Simulation summary

compound & symmetry & method & remark & result & experiment \\
\hline
TaTiO4 & P-421m & r2SCAN+U & - & maximum local moment m_max 0.69 μ_B; spontaneous magnetization 0.00 T; energy by which FM order is favored over the best competing order -3 meV per magnetic atom & - \\
Sc3N & R-3 & r²SCAN & - & maximum local moment m_max 0.25 μ_B; spontaneous magnetization 0.00 T; absolute DOS spin polarization at EF 0.00 %; energy by which FM order is favored over the best competing order -13 meV per magnetic atom & - \\
NbIn3S6 & C2/m & r2SCAN+rVV10 & - & maximum local moment m_max 0.44 μ_B; spontaneous magnetization 0.00 T; energy by which FM order is favored over the best competing order -3 meV per magnetic atom & - \\
Cr3AlTe6 & P-31m & r²SCAN & - & maximum local moment m_max 3.46 μ_B; spontaneous magnetization 0.41 T; absolute DOS spin polarization at EF 89 %; energy by which FM order is favored over the best competing order 24 meV per magnetic atom & - \\
RuZnAg2O4 & P-1 & r²SCAN & the magnetic order is undecided & maximum local moment m_max 0.73 μ_B & - \\
Ga2Mn3V3 & Pn-3m & r²SCAN & - & maximum local moment m_max 3.27 μ_B; spontaneous magnetization 0.78 T; absolute DOS spin polarization at EF 27 % & - \\
Mn2Ca2P3H & Cmcm & r²SCAN & - & maximum local moment m_max 3.85 μ_B; spontaneous magnetization 0.00 T; energy by which FM order is favored over the best competing order -386 meV per magnetic atom & - \\
Gd3O4 & C2/m & r2SCAN+rVV10 & - & maximum local moment m_max 6.86 μ_B; spontaneous magnetization 0.00 T; energy by which FM order is favored over the best competing order -11 meV per magnetic atom & - \\
LuNbO3 & R-3 & r²SCAN & the magnetic order is undecided & maximum local moment m_max 0.20 μ_B; spontaneous magnetization 0.06 T & - \\
SnSr2C3 & Pbam & r2SCAN+rVV10 & the magnetic order is undecided & maximum local moment m_max 0.05 μ_B; spontaneous magnetization 0.02 T; absolute DOS spin polarization at EF 30 % & - \\
NiY2SiO6 & P21 & r2SCAN+U & - & maximum local moment m_max 1.66 μ_B; spontaneous magnetization 0.00 T; energy by which FM order is favored over the best competing order -9 meV per magnetic atom & - \\
Rh5NiLi2B2 & P4/mbm & r²SCAN & the magnetic order is undecided & maximum local moment m_max 0.92 μ_B; spontaneous magnetization 0.00 T; absolute DOS spin polarization at EF 0.00 %; energy by which FM order is favored over the best competing order 0.0 meV per magnetic atom & - \\
Mn3Fe2Ir2Ga & P-4m2 & r²SCAN & - & maximum local moment m_max 3.65 μ_B; spontaneous magnetization 0.26 T; absolute DOS spin polarization at EF 46 % & - \\
AuV2Ge & I-4m2 & r²SCAN & - & maximum local moment m_max 2.04 μ_B; spontaneous magnetization 0.07 T; absolute DOS spin polarization at EF 30 % & - \\
ZrNi2O5 & P21/c & r2SCAN+U & the magnetic order is undecided & maximum local moment m_max 1.66 μ_B; spontaneous magnetization 0.00 T; absolute DOS spin polarization at EF 0.00 %; energy by which FM order is favored over the best competing order -8 meV per magnetic atom & - \\
Ba6ScTaTc4O18 & P63mc & r²SCAN & - & maximum local moment m_max 1.53 μ_B; spontaneous magnetization 0.00 T; energy by which FM order is favored over the best competing order -241.2 meV per magnetic atom & - \\
Ba2Mn3ZnGe4 & P4/nmm & r²SCAN & - & maximum local moment m_max 3.95 μ_B; spontaneous magnetization 0.00 T; absolute DOS spin polarization at EF 0.00 %; energy by which FM order is favored over the best competing order -122 meV per magnetic atom & - \\
güggenite (MgCu2O3) & - & r²SCAN & - & maximum local moment m_max 0.56 μ_B; spontaneous magnetization 0.00 T; energy by which FM order is favored over the best competing order -115.3 meV per magnetic atom & ordered moment 0.32 μB (for Cu, very low temperature) \\
AlIrMn2 & Pmmn & r²SCAN & - & maximum local moment m_max 3.63 μ_B; spontaneous magnetization 0.00 T; absolute DOS spin polarization at EF 0.00 %; energy by which FM order is favored over the best competing order -186 meV per magnetic atom & - \\
NiAgO3 & R-3 & r²SCAN & - & maximum local moment m_max 0.32 μ_B; spontaneous magnetization 0.22 T; absolute DOS spin polarization at EF 89 %; energy by which FM order is favored over the best competing order 20 meV per magnetic atom & - \\
Ti5O8 & P1 & HSE06 & - & maximum local moment m_max 0.60 μ_B; spontaneous magnetization 0.00 T & - \\
Ca3Co5AlSi6 & Pmm2 & r²SCAN & the magnetic order is undecided & maximum local moment m_max 0.24 μ_B; spontaneous magnetization 0.01 T; absolute DOS spin polarization at EF 11 %; energy by which FM order is favored over the best competing order 0.0 meV per magnetic atom & - \\
VMgCuCaSe4 & P4/nmm & r²SCAN & - & maximum local moment m_max 2.30 μ_B; spontaneous magnetization 0.00 T; absolute DOS spin polarization at EF 0.00 %; energy by which FM order is favored over the best competing order -4 meV per magnetic atom & - \\
VMnO4 & P21 & r2SCAN+U & - & maximum local moment m_max 3.31 μ_B; spontaneous magnetization 0.74 T; energy by which FM order is favored over the best competing order 6 meV per magnetic atom & - \\